First-principles data

crystal	space group	theory	result
Au9Ca3Sb2	Immm	r2SCAN	states at Fermi level with spin-orbit coupling 0.32 per eV per atom
Ti4AlSnC2	P-6m2	r2SCAN	states at Fermi level with spin-orbit coupling 0.36 per eV per atom
MnRb2S6U2	C2/m	r2SCAN+rVV10	states at Fermi level with spin-orbit coupling 0.21 per eV per atom
Pt3RhSi4Sr2	P-4m2	r2SCAN	states at Fermi level with spin-orbit coupling 0.45 per eV per atom
Sc2RhPt	P4/mmm	r2SCAN	states at Fermi level with spin-orbit coupling 0.47 per eV per atom; cohesive energy with spin-orbit coupling 5.77 eV/atom
Ge2O7PuYb	C2	r2SCAN	states at Fermi level with spin-orbit coupling 0.80 per eV per atom
AuMgSr	P-62m	r2SCAN	states at Fermi level with spin-orbit coupling 0.63 per eV per atom
B4In2Ir5	Cm	r2SCAN	states at Fermi level with spin-orbit coupling 0.30 per eV per atom
BaMg2Pt3	P6/mmm	r2SCAN	states at Fermi level with spin-orbit coupling 0.40 per eV per atom
NSnSr2Zn	P2_1/m	r2SCAN+rVV10	states at Fermi level with spin-orbit coupling 0.42 per eV per atom
GeMn3Sn2	P6/mmm	r2SCAN	states at Fermi level with spin-orbit coupling 0.38 per eV per atom
AsHg2K2Sb	P3m1	r2SCAN+rVV10	states at Fermi level with spin-orbit coupling 0.11 per eV per atom